Formula & Symmetry & Method & Result \\
\hline
Sc2Ga3O6H(OH) & P2/m & HSE & magnetization M 0.0 μ_B/atom \\
NaAlO2 & P63/mmc & r²SCAN & average volume per atom 9 A^3/atom \\